{"compound": "Xe", "space_group": "Im-3m", "method": "LDA (VWN)", "remark": "doubtful: it includes the strain energy of another functional's geometry", "energy relative to the fcc structure [meV/atom]": 3.41}
{"compound": "Rn", "space_group": "Im-3m, #229", "method": "r²SCAN+D3(BJ)", "energy relative to the fcc structure [meV/atom]": 8.90}
{"compound": "bcc Cu", "method": "RPA@r²SCAN", "energy relative to the fcc structure [meV/atom]": 38.97}
{"compound": "hcp Ar", "method": "PBEsol+D3(BJ)", "energy relative to the fcc structure [meV/atom]": -0.01}